According to HSE06-D3(BJ)//r2SCAN+rVV10, the etch step (*O)SiF3 + H(g) → *OH + SiF3(g) (H• breaking the last Si-O back bond, from the O side; once the site has reacted with 2 HF) on (101) face of low cristobalite (SiO2) bearing 4.9 F atoms per nm² (1.63 nm² surface cell) (remark: not checked against measurements; a better way to the gas may need less) has a desorption energy E_des of the volatile product of 0.52 eV.